DFT results

We ran PW91 on MnTaC₂ (Amm2, no. 38) (in the MnVC₂ lattice) and found that its net magnetization is 0.14 μ_B/atom.
We ran DFT-PBE on an isolated sheet of VHfS₂Se₂ (+1% in-plane biaxial strain) (remark: doubtful) and found that its net magnetization is 0.18 μ_B/atom.
We ran DFT-PBE on TiCoNi2 (Amm2) and found that its net magnetization is 0.21 μ_B/atom.
When KGd₂CuSe₄ (Cmcm, no. 63) is calculated with PBE+U, the net magnetization is 0.00 μ_B/atom.
We ran DFT-PBEsol on MnFePtCo₅ (Pmmm, no. 47) and found that its net magnetization is 1.55 μ_B/atom.
We ran HSEsol on La₂NiO₄ (Fmmm, no. 69) and found that its net magnetization is 0.00 μ_B/atom.
When TiHf₂NbO₈ (P2, no. 3) (+1.5% axial strain in the [010] direction) is calculated with DFT-PBE, the net magnetization is 0.06 μ_B/atom.
We ran DFT-PBE on OsFe₂Pt (P4/mmm, no. 123) and found that its net magnetization is 0.00 μ_B/atom.
When YHf₂V (Pmm2, no. 25) is calculated with DFT-PBE, the net magnetization is 0.36 μ_B/atom.
When CrTiCN (R3m, no. 160) (+2% (0001) biaxial strain, out-of-plane dimension fixed) is calculated with WC (remark: not the ground state), the net magnetization is 0.47 μ_B/atom.
We ran DFT-r2SCAN on Cs₂VF₅ (Cmcm, no. 63) and found that its net magnetization is 0.25 μ_B/atom.
We ran PBE+D3(BJ) on VSnSe₄ (P-3m1, no. 164) (-1.5% axial strain in the [11-20] direction) and found that its net magnetization is 0.18 μ_B/atom.
We ran PBE+D3(BJ) on WReS₃Se (P3m1, no. 156) and found that its net magnetization is 0.05 μ_B/atom.
We ran DFT-r2SCAN on LiCoV₃O₈ (C2/m, no. 12) and found that its net magnetization is 0.38 μ_B/atom.
When LiCu2NiF7 (C2/c) is calculated with PBE+U, the net magnetization is 0.00 μ_B/atom.
When Mn₄Hf₄Ge₇ (I4/mmm, no. 139) is calculated with DFT-PBE, the net magnetization is 0.43 μ_B/atom.
When HfRuN2 (P4/mmm) is calculated with RPBE, the net magnetization is 0.13 μ_B/atom.
We ran DFT-PBEsol on Mn2NF (R-3m) (on the lattice of Fe2NF) and found that its net magnetization is 0.93 μ_B/atom.
When KAgFeO₂ (Cccm, no. 66) is calculated with DFT-r2SCAN, the net magnetization is 0.00 μ_B/atom.
When ilmenite-type manganese metagermanate (-1.2% axial strain in the [0001] direction) is calculated with DFT-r2SCAN, the net magnetization is 0.00 μ_B/atom.
When Fe2Cu2InAl (P-6m2) (at 10 GPa) is calculated with DFT-PBEsol, the net magnetization is 0.70 μ_B/atom.
We ran DFT-r2SCAN on manganese aluminum (Pm-3m, no. 221) and found that its net magnetization is 1.65 μ_B/atom.
When Gd₆PtAg₁₂Al₄ (Im-3m, no. 229) is calculated with PBE+U, the net magnetization is 1.98 μ_B/atom.
When MoReS₃Te (P3m1, no. 156) is calculated with PBE+D3(BJ), the net magnetization is 0.04 μ_B/atom.